First-principles data

Formula; Symmetry; Case; Theory; Remark; Result
Ti₂VC₂; No. 12; -; r²SCAN; -; "unit cell dimension a 9.588 Å; lattice parameter b 4.345 Å; unit-cell parameter c 5.954 Å; density 4.926 g cm⁻³; average distance from each atom to its closest neighbor 2.020 Å; angle between the a and c axes of the conventional cell 111.9 °"
perovskite KNiF₃; -; In substituting for Ni (In_Ni), sublattice concentration 1/6; r²SCAN; -; "unit cell dimension a 4.075 Å; avg. dopant–NN distance (6 neighbors) 2.114 Å; volume change per atom 6.226 %"
CaCu₂O₄; No. 53; -; HSE; -; "unit cell dimension a 5.252 Å; lattice parameter b 3.992 Å; unit-cell parameter c 8.212 Å"
φ-AgIn2; I4/mcm; Cr substituting for In, 1 in 16; r²SCAN; -; "unit cell dimension a 6.882 Å; unit-cell parameter c 5.611 Å; avg. dopant–NN distance (15 neighbors) 3.305 Å; volume change per atom -1.175 %"
Sc₆Ge₂PS₃; No. 12; -; r²SCAN; -; "unit cell dimension a 16.50 Å; lattice parameter b 3.767 Å; unit-cell parameter c 7.583 Å"
CuZrF6; C2/m; -; r²SCAN; -; "unit cell dimension a 7.776 Å; lattice parameter b 7.910 Å; unit-cell parameter c 5.616 Å; density 3.521 g cm⁻³; average distance from each atom to its closest neighbor 1.944 Å; angle between the a and c axes of the conventional cell 132.8 °"
Ba₂OsInO₆; No. 225; Rb substituting for Ba (Rb_Ba), sublattice concentration 1/6; r²SCAN; not the ground state; "unit cell dimension a 8.221 Å; avg. dopant–NN distance (12 neighbors) 2.951 Å; volume change per atom -0.577 %"
Pd₂ZnIn; No. 123; Mg substituting for In (Mg_In), sublattice concentration 1/8; r²SCAN; -; "unit cell dimension a 3.037 Å; unit-cell parameter c 6.755 Å; avg. dopant–NN distance (14 neighbors) 2.952 Å; volume change per atom -0.682 %"
TiV₂; No. 227; Nb substituting for Ti (Nb_Ti), sublattice concentration 1/8; r²SCAN; -; "unit cell dimension a 7.092 Å; avg. dopant–NN distance (16 neighbors) 2.999 Å; volume change per atom -0.004 %"
inverse Heusler Mn2CoAl; F-43m; Na substituting for Al, 1 in 8; GGA-PBEsol; doubtful; "unit cell dimension a 5.676 Å; avg. dopant–NN distance (8 neighbors) 2.495 Å; volume change per atom 1.598 %"
In₂BP₃; No. 119; -; r²SCAN; -; "unit cell dimension a 3.769 Å; unit-cell parameter c 17.23 Å"
Ca₃Pd₂; No. 148; Hf substituting for Ca (Hf_Ca) (14-fold site), sublattice concentration 1/18; r²SCAN; -; "unit cell dimension a 8.902 Å; unit-cell parameter c 16.81 Å; avg. dopant–NN distance (14 neighbors) 3.189 Å; volume change per atom -0.842 %"
Sc₂BiSbTe₆; No. 6; -; HSE06+D3; -; "unit cell dimension a 7.297 Å; lattice parameter b 4.214 Å; unit-cell parameter c 10.49 Å; density 6.280 g cm⁻³; average distance from each atom to its closest neighbor 2.919 Å; angle between the a and c axes of the conventional cell 103.4 °"
LaPd₈In₂; No. 2; Ni substituting for Pd (Ni_Pd) (site 4 of 4), sublattice concentration 1/24; GGA-PBEsol; -; "unit cell dimension a 4.124 Å; lattice parameter b 6.476 Å; unit-cell parameter c 7.474 Å; avg. dopant–NN distance (12 neighbors) 2.841 Å; volume change per atom -0.533 %"
K6Na6Pt6SbTe11; Cm; -; HSE; -; "unit cell dimension a 12.32 Å; lattice parameter b 11.98 Å; unit-cell parameter c 12.44 Å"
stannite Cu₂ZnGeSe₄; No. 121; Mn substituting for Ge (Mn_Ge), sublattice concentration 1/4; r²SCAN; -; "unit cell dimension a 5.583 Å; unit-cell parameter c 11.19 Å; avg. dopant–NN distance (4 neighbors) 2.449 Å; volume change per atom 0.117 %"
Ta₃V₃O₁₃; No. 8; N substituting for O (N_O) (site 12 of 13), sublattice concentration 1/26; HSE; -; "unit cell dimension a 12.61 Å; lattice parameter b 3.848 Å; unit-cell parameter c 10.22 Å; avg. dopant–NN distance (3 neighbors) 1.993 Å; volume change per atom -0.111 %"
AgInSe2; R-3m; Pt substituting for In, 1 in 7; r²SCAN; -; "unit cell dimension a 3.935 Å; unit-cell parameter c 19.84 Å; avg. dopant–NN distance (6 neighbors) 2.552 Å; volume change per atom -1.724 %"
Y₂S₂Se; No. 71; As substituting for S (As_S), sublattice concentration 1/14; r²SCAN; -; "unit cell dimension a 4.027 Å; lattice parameter b 5.410 Å; unit-cell parameter c 12.76 Å; avg. dopant–NN distance (4 neighbors) 2.892 Å; volume change per atom 0.489 %"
Y₂Au₃Ga₄Al; No. 21; Zn substituting for Ga (Zn_Ga) (site 3 of 3), sublattice concentration 1/12; GGA-PBEsol; -; "unit cell dimension a 5.759 Å; lattice parameter b 5.776 Å; unit-cell parameter c 11.32 Å; avg. dopant–NN distance (5 neighbors) 2.549 Å; volume change per atom -0.176 %"
LaTaN2O; Pmc21; -; GGA-PBEsol; -; "unit cell dimension a 4.070 Å; lattice parameter b 5.642 Å; unit-cell parameter c 5.698 Å"
TiIr2Al; I4/mmm; -; r²SCAN; -; "unit cell dimension a 4.108 Å; unit-cell parameter c 6.747 Å"
NbW₂MoS₈; No. 44; Bi substituting for W (Bi_W), sublattice concentration 1/4; r2SCAN+D3(BJ); -; "unit cell dimension a 3.320 Å; lattice parameter b 24.14 Å; unit-cell parameter c 5.755 Å; avg. dopant–NN distance (6 neighbors) 2.632 Å; volume change per atom 5.623 %"
Hg₃ZrSe₂Br₆; No. 14; Al substituting for Hg (Al_Hg) (site 1 of 2), 16.7% Al-doped; r²SCAN; -; "unit cell dimension a 6.928 Å; lattice parameter b 7.434 Å; unit-cell parameter c 13.95 Å; avg. dopant–NN distance (2 neighbors) 2.525 Å; volume change per atom -3.968 %"